With OFR2, we obtain for Pt₃Pd₃V₂ [Fmmm] a density of states within about 0.2 eV of the Fermi energy of 0.970 states/eV per atom, a spin polarization ratio near the Fermi energy of 73.37 % and a maximum atom-resolved spin moment of 1.423 Bohr magnetons.
Calculations on AgC₄N₃ [Ima2] with AK13 yield a calculated lowest direct bandgap of 3.817 eV.
With r2SCAN, we obtain for MoZr₂Ge₂ [P4/mbm] an enthalpy of formation of -0.7 eV per atom.
Calculations on cubic Hf₃N₄ [I-43d] (-3% (110) biaxial strain) with QSGW yield a calculated lowest direct bandgap of 1.988 eV. As measured, unstrained Hf3N4 (cubic Th3P4 type, I-43d) has a band gap of 1.8 eV (nearly direct; spectroscopy combined with theory, soft X-ray spectroscopy).
Calculations on C8H6Se2 [P21/c] (at 3 GPa) with PBEsol+D3(BJ) yield a V/N of 10 Å³/atom.
Calculations on AuPt₃Zr₂Hf₂ [P1] with PET-MAD-S 1.6 (machine-learned potential) yield a V/N of 19 Å³/atom.
Calculations on LiKCsSb [P2₁/m] with DD-r²SCANH yield a calculated lowest direct bandgap of 2.362 eV.
With LDA, we obtain for CS₂ [Cmce] (external pressure of 1 GPa) a V/N of 20 Å³/atom.
Calculations on NiPdF₆ [R-3] (parallel magnetic moments) with r²SCAN0 yield a calculated VBM–CBM gap of 3.8 eV.
With r2SCAN, we obtain for InCdPS [R3m] a V/N of 26 Å³/atom.
Calculations on InAlNi₂Ta₂ [P-4m2] with HSE06 yield a ρ of 10.40 g/cm^3, a nearest-neighbor distance averaged over all atoms of 2.513 Å, an a-axis lattice constant of 4.123 Å, a unit cell dimension c of 5.833 Å and a mean distance between the nickel site and the 8 closest atoms of 2.526 Å.
Calculations on SnHgAgCuTe₄ [I-4] (+1.5% (001) biaxial strain) with HSE06 yield a calculated VBM–CBM gap of 0.2 eV.
With PBEsol, we obtain for Nb5W4Cr [P4/mmm] a V/N of 16 Å³/atom.
With SevenNet-0 (machine-learned potential), we obtain for Al₄PtNiCo₁₀ [Imm2] (uniaxial [100] strain of -3%) an E_strained − E_unstrained of 6.907 meV atom⁻¹ and a tension-positive uniaxial stress of -6.648 GPa.
Calculations on NbSe [P6₃/mmc] with r²SCAN+rVV10 yield a V/N of 18 Å³/atom.
With LDA, we obtain for SnW₂TaS₈ [P3m1] (uniaxial [11-20] strain of +3%) a density of states within about 0.4 eV of the Fermi energy of 0.224 states/eV per atom.
Calculations on W4VB6 [Cmmm] with PET-MAD-S 1.6 (machine-learned potential) yield a lowest Γ-point phonon frequency excluding acoustic modes (imaginary reported as negative) of 95.83 cm⁻¹.
With MS2, we obtain for ZrMn2 [Fd-3m] a density of states within about 0.2 eV of the Fermi energy of 0.488 states/eV per atom, a spin polarization ratio near the Fermi energy of -13.96 % and a maximum atom-resolved spin moment of 1.019 Bohr magnetons.
With HSE06, we obtain for Pd₄Si [P4/nmm] (remark: doubtful: it includes the strain energy of another functional's geometry) an enthalpy of formation of -0.6 eV per atom.
Calculations on Z-phase CrNbN with MACE-MPA-0 (machine-learned potential) yield a bulk modulus of 269 GPa.
With HSE06, we obtain for Ti₄Si₃O [Cmmm] a θ_D from the mean sound velocity of 459.0 K.
Calculations on Mn₂NbZrGe₂ [P4mm] (keeping the ZrNbV₂Ge₂ lattice) with LDA yield a calculated VBM–CBM gap of 0.0 eV.
With r²SCAN+rVV10, we obtain for AgNiNb₆ [Pm-3] a density of states within about 0.2 eV of the Fermi energy of 1.216 states/eV per atom.
With PET-MAD-S 1.6 (machine-learned potential), we obtain for BaAgCl6 [C2/m] an isotropic shear modulus μ (Hill approximation) of 12.98 GPa, a VRH-averaged elastic modulus E of 33.85 GPa, a ν_VRH of 0.304, an aggregate compressional wave velocity V_P of 3.568 km/s, a transverse acoustic velocity v_T in polycrystalline form of 1.894 km/s and a θ_D from the mean sound velocity of 212.0 K.